crystal & space group & functional & remark & mixing energy relative to Co2VSi2 and Co2VGe2 in the I4/mmm structure [meV atom⁻¹] \\
\hline
Co4V2SiGe3 & Amm2 & HISS & doubtful: it includes the strain energy of another functional's geometry & -178.5 \\